DFT results

Crystal	Symmetry	Method	Result
C<sub>20</sub>H<sub>15</sub>NS	P2<sub>1</sub>, no. 4	r2SCAN+rVV10	H–N nearest-neighbor distance 1.01 angstrom; C–H nearest-neighbor distance 1.08 angstrom; distance between nearest carbon atoms 1.37 angstrom; C–N nearest-neighbor distance 1.37 angstrom; C–S nearest-neighbor distance 1.71 angstrom
Sr<sub>4</sub>PS<sub>2</sub>Cl	I4/mmm, no. 139	r2SCAN+rVV10	Sr–P nearest-neighbor distance 2.92 angstrom; Sr–Cl nearest-neighbor distance 3.03 angstrom; Sr–S nearest-neighbor distance 3.03 angstrom
Ni<sub>2</sub>Zr<sub>3</sub>Y<sub>2</sub>	C2/m, no. 12	r²SCAN	Zr–Ni nearest-neighbor distance 2.57 angstrom; Y–Ni nearest-neighbor distance 2.87 angstrom
AgCuY<sub>2</sub>	P4/mmm, no. 123	r²SCAN	Y–Ag nearest-neighbor distance 3.08 angstrom; Y–Cu nearest-neighbor distance 3.08 angstrom